First-principles data

Q: What does HSE06 give for the Nᵢ–Ti_Hf center in baddeleyite-type HfO₂ (total spin moment of 0 μB in the +1 charge state and 1 μB in the 0 charge state, with a metastable structure in the 0 charge state) (remark: one charge is never the lowest (negative U); the host also self-traps holes; such barriers missed their lab check, and real ones can be far lower)?
A: The hole capture barrier Eb (classical, CCD, initial charge state q = 0) is 2.03 eV and the Eb (Marcus), hole capture, q = 0 is 1.82 eV.

Task: estimate the HISS result for N on O's site in anatase TiO2 (I41/amd) (net spin 0 μB at charge +7 and 1 μB at charge +6) (remark: it has rearranged away from the named sites; the same atoms are lower as another defect; one charge is never the lowest (negative U); an unsure charge correction; such barriers missed their lab check, and real ones can be far lower).
Answer: classical activation energy for electron capture at charge +7, from the CC diagram 0.07 eV and electron capture barrier from Marcus theory (initial charge state +7) 0.00 eV

Q: What does r2SCAN give for As_Al in α-Al₂O₃ (μ_tot(q = -2) = 0 μB, μ_tot(q = -3) = 1 μB) (remark: one charge is never the lowest (negative U); such barriers missed their lab check, and real ones can be far lower)?
A: The classical activation energy for electron capture at charge -2, from the CC diagram is 0.41 eV.

Q: What does HSE06 give for B on C's site next to a vacancy of Si in 4H-SiC (P63mc) (on the hexagonal site of Si and the quasi-cubic site of C, net spin 2 μB at charge -1 and 1 μB at charge -2) (remark: the same atoms are lower as another defect; the carrier changes its orbital on the way; from an extrapolated curve; such barriers missed their lab check, and real ones can be far lower)?
A: The classical activation energy for electron capture at charge -1, from the CC diagram is 0.13 eV.

Q: What does HISS give for As on O's site in monoclinic ZrO2 (P21/c) (on the O site with 3 Zr neighbours at a mean 2.09 Å, net spin 0 μB at charge +5 and 1 μB at charge +4, in a metastable form at charge +4) (remark: it has rearranged away from the named sites; one charge is never the lowest (negative U); the host also self-traps holes; such barriers missed their lab check, and real ones can be far lower)?
A: The hole capture barrier Eb (classical, CCD, initial charge state q = +4) is 1.26 eV and the Eb (Marcus), hole capture, q = +4 is 1.47 eV.

Task: estimate the DD-r2SCAN result for the N_Si–Au_Si center in diamond cubic Si (μ_tot(q = 0) = 2 μB, μ_tot(q = -1) = 1 μB) (remark: the spin is unsure; from an extrapolated curve; such barriers missed their lab check, and real ones can be far lower).
Answer: classical activation energy for electron capture at charge 0, from the CC diagram 0.15 eV and hole capture barrier Eb (classical, CCD, initial charge state q = -1) 0.56 eV

Q: What does HISS give for the Vac_O–Y_Zr center in ordered Hf₀.₅Zr₀.₅O₂ (Pc) (O position, neighbour shell 1 Hf + 2 Zr averaging 2.11 Å, spin moment 1 μB at q = -2, 0 μB at q = -3) (remark: one charge is never the lowest (negative U); the pair isn't bound at some charges; such barriers missed their lab check, and real ones can be far lower)?
A: The classical activation energy for electron capture at charge -2, from the CC diagram is 0.06 eV and the electron capture barrier from Marcus theory (initial charge state -2) is 0.06 eV.

Task: estimate the HISS result for N on O's site in hexagonal La2O3 (P-3m1) (net spin 0 μB at charge +5 and 1 μB at charge +4) (remark: an unsure charge correction; the host also self-traps holes; such barriers missed their lab check, and real ones can be far lower).
Answer: hole capture barrier Eb (classical, CCD, initial charge state q = +4) 0.00 eV and Eb (Marcus), hole capture, q = +4 0.01 eV

Q: What does HSE06 give for Zn_C in cubic diamond (C) (μ_tot(q = +1) = 3 μB, μ_tot(q = 0) = 2 μB) (remark: the spin is unsure; such barriers missed their lab check, and real ones can be far lower)?
A: The hole capture barrier Eb (classical, CCD, initial charge state q = 0) is 1.06 eV and the Eb (Marcus), hole capture, q = 0 is 0.83 eV.

Q: What does HISS give for the Hᵢ–Be_Al center in wurtzite AlN (P6₃mc) (μ_tot(q = -1) = 1 μB, μ_tot(q = -2) = 0 μB) (remark: one charge is never the lowest (negative U); the pair isn't bound at some charges; from an extrapolated curve; such barriers missed their lab check, and real ones can be far lower)?
A: The hole capture barrier Eb (classical, CCD, initial charge state q = -2) is 1.38 eV.

Task: estimate the r2SCAN result for the C_Si–B_Si center in β-Si₃N₄ (P6₃/m) (total spin moment of 2 μB in the +1 charge state and 1 μB in the 0 charge state, with a metastable structure in the 0 charge state) (remark: such barriers missed their lab check, and real ones can be far lower).
Answer: hole capture barrier Eb (classical, CCD, initial charge state q = 0) 0.07 eV

Q: What does r2SCAN give for the Li_Ga–Ge_Ga center in wurtzite GaN (μ_tot(q = 0) = 1 μB, μ_tot(q = -1) = 0 μB) (remark: such barriers missed their lab check, and real ones can be far lower)?
A: The classical activation energy for electron capture at charge 0, from the CC diagram is 0.62 eV.

Task: estimate the HISS result for vanadium at the Al position in rhombohedral AlLaO₃ (μ_tot(q = +2) = 0 μB, μ_tot(q = +1) = 1 μB) (remark: the carrier changes its orbital on the way; such barriers missed their lab check, and real ones can be far lower).
Answer: hole capture barrier Eb (classical, CCD, initial charge state q = +1) 0.08 eV and Eb (Marcus), hole capture, q = +1 0.07 eV

Q: What does HISS give for Vac_Ge in quartz-type GeO₂ (total spin moment of 0 μB in the -2 charge state and 1 μB in the -3 charge state, with a metastable structure in the -2 charge state) (remark: a lower electronic state was found; one charge is never the lowest (negative U); an unsure charge correction; the carrier changes its orbital on the way; one vibration describes it poorly; from an extrapolated curve; such barriers missed their lab check, and real ones can be far lower)?
A: The classical activation energy for electron capture at charge -2, from the CC diagram is 0.03 eV.

Q: What does HSE06 give for O on As's site next to a vacancy of Ga in zinc-blende GaAs (F-43m) (net spin 2 μB at charge 0 and 1 μB at charge -1) (remark: from an extrapolated curve; such barriers missed their lab check, and real ones can be far lower)?
A: The classical activation energy for electron capture at charge 0, from the CC diagram is 0.91 eV, the electron capture barrier from Marcus theory (initial charge state 0) is 1.13 eV, the hole capture barrier Eb (classical, CCD, initial charge state q = -1) is 0.00 eV and the Eb (Marcus), hole capture, q = -1 is 0.00 eV.

Q: What does DD-r2SCAN give for a vacancy of Y in cubic Y2O3 (Ia-3) (on the Y site with 6 O neighbours at a mean 2.28 Å, net spin 0 μB at charge -1 and 1 μB at charge -2, in a metastable form at charge -2) (remark: one charge is never the lowest (negative U); a lower electronic state was found; the carrier changes its orbital on the way; one vibration describes it poorly; from an extrapolated curve; such barriers missed their lab check, and real ones can be far lower)?
A: The classical activation energy for electron capture at charge -1, from the CC diagram is 0.02 eV.

Task: estimate the DD-r2SCAN result for the Fᵢ–Vac_In center in c-In₂O₃ (In site surrounded by 6 O atoms averaging 2.19 Å away, m_tot(q = 0) = 2 μB, m_tot(q = -1) = 1 μB) (remark: the same atoms are lower as another defect; one charge is never the lowest (negative U); the host also self-traps holes; from an extrapolated curve; such barriers missed their lab check, and real ones can be far lower).
Answer: hole capture barrier Eb (classical, CCD, initial charge state q = -1) 0.28 eV and Eb (Marcus), hole capture, q = -1 0.12 eV

Task: estimate the DD-r2SCAN result for N on O's site next to a vacancy of Zn in InGaZnO4 (P2/m) (with its cations ordered, on the O site with 2 Ga + 2 Zn neighbours at a mean 1.99 Å, net spin 1 μB at charge +2 and 2 μB at charge +1, in a metastable form at charge +2) (remark: the same atoms are lower as another defect; the carrier changes its orbital on the way; from an extrapolated curve; such barriers missed their lab check, and real ones can be far lower).
Answer: classical activation energy for electron capture at charge +2, from the CC diagram 0.04 eV and hole capture barrier Eb (classical, CCD, initial charge state q = +1) 0.00 eV

Q: What does HISS give for the Vac_Ga–F_O center in monoclinic Ga₂O₃ (Ga site: 4-fold O coordination, mean distance 1.84 Å, O site: 3-fold Ga coordination, mean distance 1.91 Å, net moment 3 μB (q = +1) and 2 μB (q = 0), metastable geometry for q = 0) (remark: the spin is unsure; the host also self-traps holes; such barriers missed their lab check, and real ones can be far lower)?
A: The hole capture barrier Eb (classical, CCD, initial charge state q = 0) is 0.02 eV and the Eb (Marcus), hole capture, q = 0 is 0.01 eV.

Task: estimate the DD-r2SCAN result for the Naᵢ–Hf_Si center in quartz (SiO₂) (P3₂21) (μ_tot(q = 0) = 1 μB, μ_tot(q = -1) = 0 μB) (remark: one charge is never the lowest (negative U); one vibration describes it poorly; such barriers missed their lab check, and real ones can be far lower).
Answer: classical activation energy for electron capture at charge 0, from the CC diagram 0.04 eV, electron capture barrier from Marcus theory (initial charge state 0) 0.02 eV and Eb (Marcus), hole capture, q = -1 1.79 eV

Task: estimate the r2SCAN result for C on O's site in rutile SnO2 (P42/mnm) (net spin 0 μB at charge +6 and 1 μB at charge +5) (remark: it has rearranged away from the named sites; the same atoms are lower as another defect; one charge is never the lowest (negative U); an unsure charge correction; such barriers missed their lab check, and real ones can be far lower).
Answer: hole capture barrier Eb (classical, CCD, initial charge state q = +5) 0.04 eV

Q: What does DD-r2SCAN give for the Bi_Ge–As_Ge center in diamond-cubic Ge (Fd3̄m) (μ_tot(q = +1) = 1 μB, μ_tot(q = 0) = 0 μB) (remark: one charge is never the lowest (negative U); it has rearranged away from the named sites; the carrier changes its orbital on the way; one vibration describes it poorly; from an extrapolated curve; such barriers missed their lab check, and real ones can be far lower)?
A: The classical activation energy for electron capture at charge +1, from the CC diagram is 0.00 eV, the electron capture barrier from Marcus theory (initial charge state +1) is 0.00 eV and the Eb (Marcus), hole capture, q = 0 is 0.07 eV.

Task: estimate the DD-r2SCAN result for vanadium (V, which isn't a vacancy) on Ga's site in zinc-blende GaP (F-43m) (net spin 2 μB at charge 0 and 3 μB at charge -1) (remark: from an extrapolated curve; such barriers missed their lab check, and real ones can be far lower).
Answer: classical activation energy for electron capture at charge 0, from the CC diagram 0.40 eV

Task: estimate the r2SCAN result for Rh on Ga's site in CuAu-I ordered InGaAs2 (P-4m2) (net spin 1 μB at charge +1 and 2 μB at charge 0) (remark: the spin is unsure; such barriers missed their lab check, and real ones can be far lower).
Answer: classical activation energy for electron capture at charge +1, from the CC diagram 0.00 eV, electron capture barrier from Marcus theory (initial charge state +1) 0.00 eV and Eb (Marcus), hole capture, q = 0 0.02 eV